First-principles data

[HSE06 with r²SCAN's spin-orbit shift] Mo0.25W0.75S2/MoSTe van der Waals heterostructure: calculated band gap of MoSTe = 1.49 eV, calculated band gap of Mo0.25W0.75S2 = 2.05 eV
[r²SCAN+rVV10 with HSE06 band edges] monoclinic Cu2SiSe3(010) contacted by cubic ScAl3(100) (remark: this method failed a lab check: a barrier's change between two metals on one substrate): φBn = 0.643 eV, φBp = 0.771 eV
[r²SCAN+rVV10] P63/mmc Nb2AlC(0001) on P6222 NbGe2(0001): ideal work of separation (W_sep) = 4.51 J/m², minimum atom–atom distance between film and substrate = 2.56 Å, work function difference (Nb2AlC minus NbGe2) = 0.407 eV
[r²SCAN+rVV10 with HSE06 band edges] HfO2(110) (polar orthorhombic hafnia structure) covered by Bi(0001): φBn = 3.04 eV
[r²SCAN+rVV10 with HSE06 band edges] rhombohedral NiCl2(0001)/hexagonal MoSe2(0001) interface: hole barrier from NiCl2 into MoSe2 = -2.72 eV, electron barrier from MoSe2 into NiCl2 = 0.113 eV
[r²SCAN+rVV10] P4/mmm NbIr(100) on P42/n Ag4SiO4(101): minimum atom–atom distance between film and substrate = 2.06 Å, interface dipole potential = -0.706 eV
[r²SCAN with HSE06 band edges] Sm on InP(001) (remark: this method failed a lab check: a barrier's change between two contacts on one III–V crystal; this method failed a lab check: a barrier's change between two nitrides or other such compounds on Si or Ge; 4f levels left out): φBn = -0.245 eV, φBp = 1.58 eV
[r²SCAN+rVV10] cubic perovskite RbCaF3(110)/tetragonal CuGaS2(110): ideal work of separation (W_sep) = 0.716 J/m², minimum atom–atom distance between film and substrate = 1.87 Å, interface dipole potential = -0.539 eV
[r²SCAN+rVV10 with HSE06 band edges] antifluorite Na2Te(110)/columbite-type CaNb2O6(010) interface: hole barrier from Na2Te into CaNb2O6 = 2.41 eV, electron barrier from CaNb2O6 into Na2Te = -0.157 eV
[HSE06 with spin-orbit coupling where it matters, over all directions] monoclinic In3AsP2 [Cc, no. 9]: me* = 0.07 m_e
[r²SCAN+rVV10 with HSE06 band edges] tetragonal Ba2CaWO6(001) contacted by cubic VN(100) (remark: this method failed a lab check: a barrier's change between two metals on one substrate): φBn = 0.860 eV, φBp = 3.38 eV
[r²SCAN+rVV10] trigonal MgCl2(0001)/orthorhombic RuSb2(110): ideal work of separation (W_sep) = 0.208 J/m², minimum atom–atom distance between film and substrate = 3.57 Å, interface dipole potential = -0.145 eV
[r²SCAN+rVV10 with HSE06 band edges] Fm-3m Ag(111) on P63/mmc K3Sb(0001) (remark: this method failed a lab check: a barrier's change between two metals on one substrate): φBn = 0.235 eV, φBp = 0.633 eV
[r²SCAN+rVV10] Pnma HfSi(210) on Pca21 ZrO2(100) (remark: this method failed a lab check: work of separation): ideal work of separation (W_sep) = 1.87 J/m²
[r²SCAN+rVV10] palmierite-type Ba3V2O8(01-12)/cubic SrTiO3(110): ideal work of separation (W_sep) = 1.12 J/m², minimum atom–atom distance between film and substrate = 2.22 Å, interface dipole potential = -1.08 eV
[r²SCAN+rVV10] In2Se3-tet/BiI3 van der Waals heterostructure: interlayer binding energy per unit area = 10.1 meV Å⁻², interlayer distance d = 3.65 Å, interface dipole energy = 0.0175 eV
[r²SCAN+rVV10 with HSE06 band edges] monoclinic AlWO4(20-1) contacted by rutile-type RuO2(101) (remark: this method failed a lab check: a barrier's change between two metals on one substrate): φBn = 0.334 eV, φBp = 2.00 eV
[HSE06 with spin-orbit coupling where it matters, over all directions] monoclinic Be2Si2AsP3 [C2, no. 5]: me* = 0.38 m_e
[r²SCAN+rVV10] cubic MgS(100)/SiO2(100) (I-42d): minimum atom–atom distance between film and substrate = 1.90 Å
[HSE06 + spin-orbit coupling] In0.5625Al0.4375As0.75P0.25/In0.4375Al0.5625As0.75P0.25 on In0.25Ga0.75As(001): electron barrier from In0.5625Al0.4375As0.75P0.25 into In0.4375Al0.5625As0.75P0.25 = 0.179 eV, hole barrier from In0.5625Al0.4375As0.75P0.25 into In0.4375Al0.5625As0.75P0.25 = 0.0998 eV, calculated band gap of In0.5625Al0.4375As0.75P0.25 = 1.57 eV, calculated band gap of In0.4375Al0.5625As0.75P0.25 = 1.85 eV
[r²SCAN+rVV10 with HSE06 band edges] rhombohedral Ba2PCl(0001)/cubic GaAs(111)B interface: hole barrier from Ba2PCl into GaAs = -0.359 eV, electron barrier from GaAs into Ba2PCl = 0.150 eV
[r²SCAN] Fe8Co2Ga [C2/m], (401) surface: surface energy = 2.42 J/m²
[r²SCAN+rVV10] rhombohedral Bi3Se4(0001)/orthorhombic NiSi(111): ideal work of separation (W_sep) = 1.48 J/m², minimum atom–atom distance between film and substrate = 2.29 Å, work function difference (Bi3Se4 minus NiSi) = 0.158 eV
[r²SCAN+rVV10 with HSE06 band edges] cubic NaF(100) contacted by monoclinic Nb2Se3(10-1) (remark: this method failed a lab check: a barrier's change between two metals on one substrate): φBn = 4.23 eV, φBp = 4.61 eV